Q: What does DFT (r2SCAN) give for Au4SnP10 (R3m)?
A: The mean on site force constant (Au) is 83 N/m, the mean on site force constant (Sn) is 102 N/m and the mean on site force constant (P) is 217 N/m.

Q: What does DFT (r2SCAN) give for YSnF7 (P21/c)?
A: The mean on site force constant (Y) is 257 N/m, the mean on site force constant (Sn) is 575 N/m and the mean on site force constant (F) is 133 N/m.

Task: estimate the DFT (r2SCAN) result for BaMg2Ge2 (I4/mmm).
Answer: mean on site force constant (Ba) 59 N/m, mean on site force constant (Mg) 71 N/m and mean on site force constant (Ge) 82 N/m

Task: estimate the DFT (r2SCAN) result for YbPdH3 (Pm-3m).
Answer: mean on site force constant (Yb) 70 N/m, mean on site force constant (Pd) 109 N/m and mean on site force constant (H) 44 N/m

Task: estimate the r2SCAN+U result for sodium hexachlorotitanate(III) (Na3TiCl6) (P21/c).
Answer: mean on site force constant (Na) 28 N/m, mean on site force constant (Ti) 179 N/m and mean on site force constant (Cl) 61 N/m

Task: estimate the DFT (r2SCAN) result for B2 VMn.
Answer: mean on site force constant (V) 176 N/m and mean on site force constant (Mn) 141 N/m

Task: estimate the DFT (r2SCAN) result for NaBa3PdO6 (R-3c).
Answer: mean on site force constant (Na) 60 N/m, mean on site force constant (Ba) 98 N/m, mean on site force constant (Pd) 530 N/m and mean on site force constant (O) 121 N/m

Q: What does r2SCAN+U give for MgMnF4 (P21/c)?
A: The mean on site force constant (Mg) is 187 N/m, the mean on site force constant (Mn) is 172 N/m and the mean on site force constant (F) is 110 N/m.

Task: estimate the r2SCAN+rVV10 result for Ag2SnSe2S (Cmc21).
Answer: mean on site force constant (Ag) 48 N/m, mean on site force constant (Sn) 187 N/m, mean on site force constant (Se) 117 N/m and mean on site force constant (S) 115 N/m

Task: estimate the DFT (r2SCAN) result for barium metatitanate (BaTiO3) (C2/c).
Answer: mean on site force constant (Ba) 111 N/m, mean on site force constant (Ti) 429 N/m and mean on site force constant (O) 182 N/m

Q: What does DFT (r2SCAN) give for scottyite (BaCu2Si2O7)?
A: The mean on site force constant (Ba) is 78 N/m, the mean on site force constant (Cu) is 238 N/m, the mean on site force constant (Si) is 708 N/m and the mean on site force constant (O) is 299 N/m.

Task: estimate the DFT (r2SCAN) result for Na3PaF8 (I4/mmm).
Answer: mean on site force constant (Na) 47 N/m, mean on site force constant (Pa) 561 N/m and mean on site force constant (F) 104 N/m